At the r2SCAN+rVV10 level, strontium magnesium phosphide (Sr2MgP2) (Ibam, No. 72) shows a 3p orbital population per P atom (occupied states) of 5.0 and a normalized first moment of the occupied P 3p projected density of states about the VBM of -1.42 eV.

According to DFT-r2SCAN, cesium protactinium osmium oxide (CsPaOsO6) (Imma, No. 74) has a 5d orbital population per Os atom (occupied states) of 5.0, an osmium 5d band centre (filled states only, Fermi level at zero) of -5.37 eV, a 2p orbital population per O atom (occupied states) of 4.7 and an oxygen 2p band centre (filled states only, Fermi level at zero) of -3.62 eV.

According to DFT-r2SCAN, K3NdSi2O7 (P63/mcm) has a 2p orbital population per O atom (occupied states) of 5.1 and a normalized first moment of the occupied O 2p projected density of states about the VBM of -2.02 eV.

According to r2SCAN+U, Mn2Sb2O7 (Fd-3m) has a 2p orbital population per O atom (occupied states) of 5.1 and a normalized first moment of the occupied O 2p projected density of states about the VBM of -4.18 eV.

According to DFT-r2SCAN, La5Rh2Ga intermetallic (I4/mcm, No. 140) has a 4s orbital population per Ga atom (occupied states) of 1.2, a gallium 4s band centre (filled states only, Fermi level at zero) of -5.81 eV, a 4p orbital population per Ga atom (occupied states) of 2.2 and a gallium 4p band centre (filled states only, Fermi level at zero) of -1.13 eV.

According to DFT-r2SCAN, La2Cu5Ge3 (Ibam) has a 5d orbital population per La atom (occupied states) of 2.3, a lanthanum 5d band centre (filled states only, Fermi level at zero) of -2.47 eV, a 4f orbital population per La atom (occupied states) of 0.2, a lanthanum 4f band centre (filled states only, Fermi level at zero) of -1.89 eV, a 3d orbital population per Cu atom (occupied states) of 9.7 and a copper 3d band centre (filled states only, Fermi level at zero) of -3.12 eV.

At the DFT-r2SCAN level, nickel zirconium nitride (NiZr6N3) (P21/m, No. 11) shows a 3d orbital population per Ni atom (occupied states) of 8.8, a nickel 3d band centre (filled states only, Fermi level at zero) of -2.09 eV, a 4d orbital population per Zr atom (occupied states) of 2.8, a zirconium 4d band centre (filled states only, Fermi level at zero) of -2.37 eV, a 2p orbital population per N atom (occupied states) of 4.1 and a nitrogen 2p band centre (filled states only, Fermi level at zero) of -4.91 eV.

At the DFT-r2SCAN level, LaFe5P3 (Cmcm) shows a 5d orbital population per La atom (occupied states) of 2.4, a lanthanum 5d band centre (filled states only, Fermi level at zero) of -3.15 eV, a 4f orbital population per La atom (occupied states) of 0.2, a lanthanum 4f band centre (filled states only, Fermi level at zero) of -1.83 eV, a 3d orbital population per Fe atom (occupied states) of 6.8 and an iron 3d band centre (filled states only, Fermi level at zero) of -2.88 eV.

At the DFT-r2SCAN level, LaZrIr2Al (I-4m2) shows a 5d orbital population per La atom (occupied states) of 2.1, a lanthanum 5d band centre (filled states only, Fermi level at zero) of -2.73 eV, a 4f orbital population per La atom (occupied states) of 0.2, a lanthanum 4f band centre (filled states only, Fermi level at zero) of -2.20 eV, a 4d orbital population per Zr atom (occupied states) of 3.0 and a zirconium 4d band centre (filled states only, Fermi level at zero) of -2.81 eV.

At the DFT-r2SCAN level, yttrium nickel germanide (Y2Ni5Ge3) (Cmc21, No. 36) shows a 4p orbital population per Ge atom (occupied states) of 3.2 and a germanium 4p band centre (filled states only, Fermi level at zero) of -3.63 eV.

At the r2SCAN+U level, calcium lanthanum molybdenum oxide (Ca2LaMoO6) (P-1, No. 2) shows a 2p orbital population per O atom (occupied states) of 5.0 and a normalized first moment of the occupied O 2p projected density of states about the VBM of -3.24 eV.

At the DFT-r2SCAN level, C3 Si3 Ta2 Ti4 (C2/c, No. 15) shows a 3d orbital population per Ti atom (occupied states) of 2.9, a titanium 3d band centre (filled states only, Fermi level at zero) of -2.85 eV, a 5d orbital population per Ta atom (occupied states) of 4.0, a tantalum 5d band centre (filled states only, Fermi level at zero) of -3.67 eV, a 3p orbital population per Si atom (occupied states) of 2.8 and a silicon 3p band centre (filled states only, Fermi level at zero) of -3.60 eV.

At the DFT-r2SCAN level, TmIrSn intermetallic (P-62m, No. 189) shows a 5p orbital population per Sn atom (occupied states) of 2.8 and a tin 5p band centre (filled states only, Fermi level at zero) of -3.28 eV.

According to r2SCAN+rVV10, Ba2 O8 Te3 (C2/c, No. 15) has a 2p orbital population per O atom (occupied states) of 5.1 and a normalized first moment of the occupied O 2p projected density of states about the VBM of -1.87 eV.

According to DFT-r2SCAN, Ag3Au7Al2 (P-1) has a 4d orbital population per Ag atom (occupied states) of 9.9, a silver 4d band centre (filled states only, Fermi level at zero) of -4.59 eV, a 5d orbital population per Au atom (occupied states) of 9.7, a gold 5d band centre (filled states only, Fermi level at zero) of -4.77 eV, a 3p orbital population per Al atom (occupied states) of 2.5 and an aluminum 3p band centre (filled states only, Fermi level at zero) of -4.07 eV.

At the DFT-r2SCAN level, Ba3Mg2Al7 (R-3m) shows a 5p orbital population per Ba atom (occupied states) of 5.9, a barium 5p band centre (filled states only, Fermi level at zero) of -13.60 eV, a 3p orbital population per Al atom (occupied states) of 2.6 and an aluminum 3p band centre (filled states only, Fermi level at zero) of -2.37 eV.